First-principles data

With HSEsol, we obtain for a vacancy of La next to a vacancy of O in rhombohedral LaAlO3 (space group R-3c) (in its lowest form at each charge) (remark: rough, as the host's stress is far from linear; the supercell may bias an open shell's anisotropy; not checked against measurements) a slope of the formation energy with tensile biaxial strain in the (001) plane (charge 0) of 38 meV/%, a slope of the formation energy with tensile strain under uniaxial stress along [100] (charge 0, minimum over orientations) of -18 meV/% and a slope of the formation energy with tensile strain under uniaxial stress along [100] (charge 0, maximum over orientations) of 54 meV/%.
Calculations on Cl substituting for Co at the coincidence interface of Si-terminated CoSi2(111) with Ti(0001) (one solute atom per 0.86 nm², matched at 7:12 surface cells, rotated by 10.9°, Ti strained by -2.2% and -2.2%) with DFT-PBEsol (remark: not checked against measurements; an idealized interface, with no sites tried inside the Ti; the partner has distorted; a lower, rearranged form isn't counted; the interface was relaxed in a higher electronic state) yield a segregation energy from a substitutional site in bulk CoSi2 (negative if bound) (most stable site) of -0.79 eV.
Calculations on ZrO2 with the monoclinic P21/c structure and dual cation substitution by La (3.12%) and Nb (3.12%) (zero pressure, one Zr30LaNbO64 SQS) with DFT (LDA) (remark: not checked against measurements) yield a mean optical permittivity of 5.36.
With scalar-relativistic Hartree-Fock, we obtain for the Cl + Te system (two neutral atoms in free space) (zero of energy at infinitely separated atoms, lowest electronic state obtained) (remark: not checked against measurements) an interaction energy (1.2 Å apart) of 74.53 eV, an interaction energy (1.3 Å apart) of 50.03 eV, an interaction energy (1.4 Å apart) of 32.77 eV, an interaction energy (1.5 Å apart) of 20.84 eV, an interaction energy (1.6 Å apart) of 12.75 eV and an interaction energy (1.8 Å apart) of 3.791 eV.
With r2SCAN+rVV10, we obtain for a surface Ru atom (bonded to 6 Al and 4 Ru, and to 2 C of the adsorbate; 0.2 Å above the adsorbate-free surface's top heavy atom; one of 2 alike) beside intact adsorbed aniline on bare RuAl(110) (coverage 1.00 per nm²) a shortest bond length Ru-Al of 2.56 Å, a longest bond length Ru-Al of 2.70 Å, a shortest bond length Ru-Ru of 2.96 Å, a longest bond length Ru-Ru of 3.10 Å, a shortest bond length Ru-C (to the adsorbate) of 2.19 Å and a longest bond length Ru-C (to the adsorbate) of 2.29 Å.
With hybrid DFT (HSE06), we obtain for Si on Hf's site in HfZrO4 (space group Pc) (polar orthorhombic phase, Hf and Zr in alternate (001) planes, charge -1, spin 1/2, about C1 symmetry, nucleus: O with 1 Si at 1.67 Å, 1 Hf at 2.17 Å and 1 Zr at 2.24 Å, 1.67 Å from the atom with the most spin) (remark: the sign means little, as η is near 1) a quadrupole coupling eQVzz/h of ¹⁷O of -3.15 MHz and a field-gradient asymmetry η of 0.99.
With r2SCAN + spin-orbit coupling + Boltzmann transport with a constant mean free path, we obtain for hexagonal Hf6CoBi2 (space group P-62m) (geometry optimized at the r²SCAN level) (remark: not checked against measurements) a transverse orbital magnetoresistance Δρ/ρ (averaged over three axes, with field times mean free path at 100 T nm) of 1.0 %, a transverse orbital magnetoresistance Δρ/ρ (averaged over three axes, with field times mean free path at 1000 T nm) of 31 %, a longitudinal orbital magnetoresistance Δρ/ρ (averaged over three axes, with field times mean free path at 100 T nm) of 0.50 % and a longitudinal orbital magnetoresistance Δρ/ρ (averaged over three axes, with field times mean free path at 1000 T nm) of 21 %.
With rev-vdW-DF2, we obtain for CoO(CH2CHCH2)* → Co(CH2CHCH2)* + O* on Co(0001) (remark: this method missed its lab check) an activation barrier from the adsorbed reactant of 0.38 eV.
With r2SCAN+rVV10, we obtain for wurtzite AlN with La on 8.33% of the cation sites ((0001) film at +1% biaxial strain, one quasi-random Al44La4N48 cell) (remark: not checked against measurements) a static permittivity perpendicular to c (at fixed strain) of 9.63 and a static permittivity along c (at fixed strain) of 11.54.
With transition-state theory on optB88-vdW//r2SCAN+rVV10, we obtain for the reaction O-H* + Ru(EtCp)2 → O-Ru(EtCp)* + EtCpH (Ru(EtCp)2 = bis(ethylcyclopentadienyl)ruthenium) at a full inhibitor layer of trimethoxy(propyl)silane (bound by Si(nPr)(OMe)3 + H* → SiC5H13O2* + CH4O; 2.5 per nm²), less one molecule per cell, on amorphous HfO2 with 6.7 OH per nm² (1.19 nm² cell, gas at 10 Pa) (remark: not checked against measurements; a surface atom is drawn up, over an unknown barrier; an unconfirmed saddle; one patch of a glass that a learned potential made; with estimated vibrations) a Arrhenius activation energy of the reaction from the adsorbed state (250 °C) of 2.97 eV, a log10 of the rate constant of the reaction from the adsorbed state in s⁻¹ (250 °C) of -16.2, a log10 of the reverse rate constant in s⁻¹ (250 °C) of 7.4 and a log10 of the reaction probability per collision (250 °C) of -25.0.
Calculations on the etch step HBr(g) → Br (on 1 Al) + H (on 1 O) (HBr splitting its H-Br bond, starting over Al and O) on amorphous Al2O3 with no adsorbates or capping groups (simulation box with 1.11 nm² in-plane area) with rev-vdW-DF2//r2SCAN+rVV10 (remark: not checked against measurements; one patch of a glass that a learned potential made) yield an adsorption energy before reaction (negative if bound) of -0.55 eV and a reaction energy (from the separated reactants to the product) of -2.20 eV.
Calculations on the reaction O-H* + SiMe3(OMe) → O-SiMe3* + MeOH (SiMe3(OMe) = methoxytrimethylsilane) on model SiOCH: methylated a-SiO2, 2.8 Si-CH3 nm⁻², 1.4 OH nm⁻² (1.45 nm² surface unit cell, gas-phase pressure of 10 Pa) with transition-state theory on HSE06-D3(BJ)//r2SCAN+rVV10 (remark: r2SCAN+rVV10 missed its lab check on sticking probabilities; one patch of a glass that a learned potential made; the slab may have a lower form) yield a Arrhenius activation energy of the reaction from the adsorbed state (250 °C) of 1.46 eV, a log10 of the rate constant of the reaction from the adsorbed state in s⁻¹ (250 °C) of -2.4, a log10 of the reverse rate constant in s⁻¹ (250 °C) of -2.9 and a log10 of the reaction probability per collision (250 °C) of -12.2.
Calculations on a Zn atom (bonded to 4 O; 2.88 Å from the defect) at interstitial H (charge +1; as a hydroxyl; nearest metals In at 2.6 Å, In at 2.7 Å, In at 2.7 Å, Zn at 2.9 Å and Ga at 3.0 Å) in non-crystalline In–Ga–Zn oxide with [In]:[Ga]:[Zn] = 3:1:2 with HSE06 on r2SCAN geometries (remark: such values missed their lab check; a learned potential made the glass; the structure isn't a minimum in HSE06) yield a quadrupole coupling C_Q of ⁶⁷Zn of 22.4 MHz.
With rev-vdW-DF2, we obtain for atomic Mo adsorbed on Mo(110) precovered with 4.5 CN per nm² (slab area 1.12 × 10⁻¹⁴ cm² per cell) a net Bader charge on the adsorbate of 0.63 e, a work function change on adsorption of -0.36 eV and a highest harmonic wavenumber of the adsorbate of 257 cm-1.
Calculations on diffusion of the pair of substitutional As and a vacancy on Si sites along the Σ13 (510)[001] symmetric tilt grain boundary in diamond-cubic Si (q = 0 e) with DFT (r2SCAN) (remark: not checked against measurements; a lower path may exist) yield a migration barrier (along [1-50]) of 2.63 eV, a migration barrier in the easiest direction minus the bulk's of 1.49 eV and a migration barrier in the easiest direction minus the bulk's, plus the segregation energy of 0.13 eV.
Calculations on the reaction O-H* + Ru(EtCp)2 → O-Ru(EtCp)* + EtCpH (Ru(EtCp)2 = bis(ethylcyclopentadienyl)ruthenium) at a full inhibitor layer of (dimethylamino)trimethylsilane (bound by SiMe3(NMe2) + H* → SiC3H9* + C2H7N; 3.4 per nm²) on a-InGaZnO4 slab with 6.9 surface OH per nm² (1.16 nm² of surface per supercell) with r2SCAN+rVV10 (remark: not checked against measurements; from a constrained structure, not a true saddle; one patch of a glass that a learned potential made; the slab has a lower form) yield a transition-state energy (relative to the separated reactants) of 4.43 eV and a shift of the transition-state energy by the inhibitor (inhibited less uninhibited surface, each at its best site) of 3.81 eV.
Calculations on the Na + Fe system (two neutral atoms in free space) (zero of energy at infinitely separated atoms, lowest electronic state obtained) with scalar-relativistic PBE0 (remark: not checked against measurements) yield an interaction energy (1 Å apart) of 51.96 eV, an interaction energy (1.1 Å apart) of 32.98 eV, an interaction energy (1.2 Å apart) of 21.19 eV, an interaction energy (1.3 Å apart) of 14.12 eV, an interaction energy (1.4 Å apart) of 9.257 eV and an interaction energy (1.5 Å apart) of 6.139 eV.
Calculations on substitutional La at the Al site in an amorphous Al2O3 stack between W(110) electrodes with 6.2 extra O/nm² (2.9 Å from the electrode's outer plane at interface 1, at a site bonded to 4 O, 8.8×10¹³ per cm²) with LAK (remark: one site in one model) yield a number of Bader electrons that the electrode gains from the defect of 0.22 and a Bader charge of the La atom of 2.14 e.
With DFT (r2SCAN), we obtain for an O atom (bonded to 1 In, 1 Ga and 1 Zn; to 1 In and 2 Ga without the defect; 2.58 Å from the defect) at interstitial H (charge -1; as H on metal; nearest metals Ga at 1.6 Å, Zn at 1.7 Å, Ga at 2.5 Å, Ga at 3.0 Å and In at 3.0 Å) in amorphous In-Ga-Zn oxide (In:Ga:Zn = 2:3:1) (remark: not checked against measurements; a learned potential made the glass; usually not the lowest form at this charge; includes a lasting rearrangement of the glass; without the cell's charged background, about 0.2 eV higher per unit of positive charge; with the core hole its sign may differ) an initial-state O 1s binding-energy shift (relative to its element's mean in the defect-free film) of -0.13 eV and an initial-state O 1s binding-energy shift (relative to the same atom without the defect) of 0.04 eV.
Calculations on tetragonal (P42/nmc) ZrO2 with La on 6.25% of the cation sites, Ge on 3.12% of the cation sites and compensating vacancies on 1.56% of the O sites (stress-free, one quasi-random Zr29La2GeO63 cell) with r2SCAN+rVV10 yield a density of 6.083 g/cm³ and an effective polar phonon frequency of 238 cm-1.
With transition-state theory on RPBE//r2SCAN+rVV10, we obtain for the reaction PH3(g) → PH2* + H* (dissociative adsorption; PH2 goes to the Ge atom and H to the Sn atom) at the two atoms of one dimer (bare Ge and bare Sn) on Ge(001)-(2×1) with all other surface sites capped by H (slab model with a 2.56 nm² lateral cell) (remark: r2SCAN+rVV10 missed its lab check on barriers) a log10 of the rate of crossing the barrier in s⁻¹ (from the gas at 1 Torr, per free site, 300 °C) of -3.1, a log10 of the rate of crossing the barrier in s⁻¹ (from the gas at 1 Torr, per free site, 400 °C) of -2.3, a log10 of the rate of crossing the barrier in s⁻¹ (from the gas at 1 Torr, per free site, 500 °C) of -1.7, a log10 of the rate constant of crossing the barrier in s⁻¹ (from the adsorbed state, 300 °C) of 4.2, a log10 of the rate constant of crossing the barrier in s⁻¹ (from the adsorbed state, 400 °C) of 5.4 and a log10 of the rate constant of crossing the barrier in s⁻¹ (from the adsorbed state, 500 °C) of 6.3.
With DD-PBE0, we obtain for O-site F in amorphous In-Zn mixed oxide ([In]:[Zn] = 1:5) (remark: a learned potential made the glass; not checked against measurements; the sites that gave a value needn't be typical) a standard deviation over sites of the reaction energy of filling the O vacancy (from ½F2, charge 0 when empty and +1 when filled, Fermi level at the conduction band minimum) of 0.15 eV and a standard deviation over sites of the reaction energy of filling the O vacancy (from ½F2, charge +2 when empty and +1 when filled, Fermi level at the conduction band minimum) of 0.39 eV.
Calculations on the insertion MoO2I2(g) + SiCl2(g) → MoO2(SiCl2I)I(g) with CCSD(T)//ωB97X-D3(BJ) (remark: the same calculation in ωB97M-V missed its lab check on transition metals' reaction enthalpies; a species has a lower, rearranged form) yield a reaction enthalpy at 298 K of -99.7 kJ/mol.
Calculations on Cl occupying the oxygen site in amorphous 2:2:1 In-Ga-Zn oxide (charge +1, as a chloride ion, with Cl bonded to Ga at 2.28 Å, In at 2.69 Å) with DFT (r2SCAN) (remark: a learned potential made the glass) yield a highest harmonic wavenumber of the defect's atoms, with the host held of 277 cm-1 and a Bader charge of that Cl of -0.65 e.
With ωB97M-V//r2SCAN+rVV10, we obtain for the reaction Ga(py)* + pyridine(g) → Ga(py)2* (py = pyridine) at a top Ga atom (originally bonded to 5 F) on fivefold-coordinated site on GaF3(01-12) (periodic surface cell, 2.01 nm² in area) (remark: not checked against measurements; a state may be metastable) a reaction energy of the ligand's uptake of 0.21 eV.
With r2SCAN+rVV10//rev-vdW-DF2, we obtain for the reaction cyclo[CH(SiH)CHCHCHCH]* → cyclo[CH(Si)CHCHCHCH]* + H* on Si-terminated hexagonal MoSi2(10-11) (remark: the same calculation in rev-vdW-DF2 missed its lab check) an activation barrier from the adsorbed reactant of 0.14 eV.
With LAK on r2SCAN geometries, we obtain for an H atom (neighbours Zn at 1.85 Å (which has 4 O); nearest O at 2.33 and 2.50 Å) with the most spin in its sphere at interstitial H (charge 0; as H on metal; nearest metals Zn at 1.9 Å, Zn at 2.5 Å, Ga at 2.5 Å, Zn at 2.7 Å and Ga at 3.0 Å) in non-crystalline In–Ga–Zn oxide with [In]:[Ga]:[Zn] = 1:3:2 (remark: a learned potential made the glass; the structure isn't a minimum in HSE06; this form is never the stable one in HSE06) an isotropic ¹H hyperfine coupling of 1087 MHz, a principal ¹H hyperfine value (smallest in size) of 1084 MHz, a principal ¹H hyperfine value (middle in size) of 1087 MHz and a principal ¹H hyperfine value (largest in size) of 1090 MHz.
Calculations on gaseous IrCp(CO)(NMe3) (name: carbonyl(cyclopentadienyl)(trimethylamine)iridium) with binary-encounter-Bethe (BEB) theory on Hartree-Fock orbitals with an ωB97M-V threshold (remark: not checked against measurements; Hartree-Fock's electronic state may differ from DFT's) yield a total electron-impact ionization cross section at 8 eV of 0.683 Å², a total electron-impact ionization cross section at 10 eV of 1.67 Å², a total electron-impact ionization cross section at 12 eV of 3.27 Å², a total electron-impact ionization cross section at 15 eV of 5.79 Å², a total electron-impact ionization cross section at 20 eV of 11.6 Å² and a total electron-impact ionization cross section at 30 eV of 20.9 Å².
Calculations on rhombohedral LiTaO3 (space group R3c) (LiNbO3 prototype, [0001] tensile loading, all other stresses zero) with RPBE yield a true tensile stress (at 1% tensile strain) of 2.00 GPa, a true tensile stress (at 2.5% tensile strain) of 4.99 GPa, a true tensile stress (at 5% tensile strain) of 9.65 GPa, a true tensile stress (at 7.5% tensile strain) of 13.8 GPa, a true tensile stress (at 10% tensile strain) of 17.3 GPa and a true tensile stress (at 12.5% tensile strain) of 20.1 GPa.
Calculations on the reaction Rh(cod)(Cp)* + O* → Rh(cyclo[CCHCHCHCH])(cod)* + OH* on Rh(111) precovered with 5.1 O per nm² (1.57 nm² cell, cod: 1,5-cyclooctadiene) with RPBE//rev-vdW-DF2 (remark: the barrier may be too high, as the path starts above the reactants' lowest state; a lower path, on which other bonds change too, may exist; the clean surface's cell may differ in width) yield an energy of the transition state less that on the clean surface, both relative to the gas of 0.65 eV.
With r2SCAN+rVV10, we obtain for tetragonal (P42/nmc) Hf0.5Zr0.5O2 with Y on 6.25% of the cation sites and Ta on 6.25% of the cation sites (stress-free, one quasi-random Hf14Zr14Y2Ta2O64 cell) an effective coordination number of Ta of 4.9, a mean bond length of Ta of 1.956 Å, an effective coordination number of O of 3.2 and a mean bond length of O of 2.138 Å.
With RPBE-D3//r2SCAN+rVV10, we obtain for NH3 adsorbed on bare monoclinic ZrO2(001) (coverage 0.93 per nm², intact) (remark: the surface is metastable, as it has a lower form) an adsorption energy (negative if bound) of -1.23 eV.